Simulation summary

bare, distorted (100) surface of cubic TaN, C atom (bonded to 3 H and Al, and to Ta of the surface) of intact adsorbed AlMe2(OiPr), adsorbed at a surface density of 0.65 × 10¹⁴ per cm²; PBEsol ΔSCF on r2SCAN+rVV10 geometries (remark: its lab check passed, but had no case like this; the thin slab distorts; the surface is metastable, as it has a lower form; the slab is probably too thin, so it may be 0.4 eV off); core-level C 1s binding energy (from the Fermi level, calibrated to one measured line) 284.60 eV
α-cristobalite SiO2(101) with 4.9 single silanols per nm², C atom (in CHCoO2; bonded to H, 2 O and Co) of the adsorbed product of the step O-Co(C5H5)* + HCOOH → O-Co(O2CH)* + CpH (earlier: CoCp2 binds at O-H and loses Cp as CpH), coverage 0.61 per nm²; PBEsol ΔSCF on r2SCAN+rVV10 geometries (remark: its lab check passed, but had no case like this; the product may have lower forms; less sure, as electrons probably drifted into a level that the hole pulls down); core-level C 1s binding energy (from the vacuum level of the adsorbate-free surface, calibrated to one measured line) 294.12 eV
F/AlN(0001) at θ = 0.75 F per surface Al, C atom (bonded to 3 H and Ga) of intact adsorbed GaMe3, adsorbed at a surface density of 1.00 × 10¹⁴ per cm²; HSE06 ΔSCF on r2SCAN+rVV10 geometries (remark: its lab check passed, but had no case like this; the slab has an unscreened polarization field; the slab's own field lowers the top's lines by roughly 0.55 eV against the substrate's; at best metastable, as a reacted form is lower; a bond of the surface opens); core-level C 1s binding energy (from the vacuum level of the adsorbate-free surface, calibrated to one measured line) 289.55 eV
hydroxylated m-HfO₂(1̄11) surface with terminal OH, bridging OH and H₂O coverages of 2.3, 2.3 and 2.3 nm⁻², C atom (in C12H33HfN4; bonded to 3 H and N; C-N 1.46 Å; one of 3 alike) of reacted Hf(NEtMe)4 (turned into C12H33HfN4 (with H from the slab, on Hf and O)), adsorbed at a surface density of 0.76 × 10¹⁴ per cm²; PBEsol ΔSCF on r2SCAN+rVV10 geometries (remark: its lab check passed, but had no case like this; other products may be lower); core-level C 1s binding energy (from the vacuum level of the adsorbate-free surface, calibrated to one measured line) 290.15 eV
Ru(0001)-(2×2) with 0.25 ML of O in hcp sites, C atom (bonded to 3 H and Al) of intact adsorbed AlMeCl2, adsorbed at a surface density of 0.99 × 10¹⁴ per cm²; PBEsol ΔSCF on r2SCAN+rVV10 geometries (remark: its lab check passed, but had no case like this; the hole is probably overscreened in this small cell); core-level C 1s binding energy (from the Fermi level, calibrated to one measured line) 283.77 eV
clean Mo(110) surface, C atom (bonded to 3 H and N; one of 2 alike) of intact adsorbed SiH3(NMe2), adsorbed at a surface density of 0.89 × 10¹⁴ per cm²; RPBE ΔSCF on r2SCAN+rVV10 geometries (remark: its lab check passed, but had no case like this; at best metastable, as a reacted form is lower); core-level C 1s binding energy (from the Fermi level, calibrated to one measured line) 285.48 eV
hydroxylated (1̄11) surface of monoclinic ZrO₂ with 4.5 bridging OH groups per nm², C atom (bonded to 2 H, N and C; one of 4 alike) of intact adsorbed SiH2(NEt2)2, adsorbed at a surface density of 0.75 × 10¹⁴ per cm²; PBEsol ΔSCF on r2SCAN+rVV10 geometries (remark: its lab check passed, but had no case like this; a bond of the surface opens); core-level C 1s binding energy (from the vacuum level of the adsorbate-free surface, calibrated to one measured line) 289.95 eV
hydroxylated α-Al2O3(0001), with 15.3 bridging OH per nm², C atom (bonded to H, 2 C and Mg; one of 3 alike) of intact adsorbed MgCp2, coverage 0.73 per nm²; PBEsol ΔSCF on r2SCAN+rVV10 geometries (remark: its lab check passed, but had no case like this; partly dissociated, with a bond stretched by over 18%); core-level C 1s binding energy (from the vacuum level of the adsorbate-free surface, calibrated to one measured line) 286.94 eV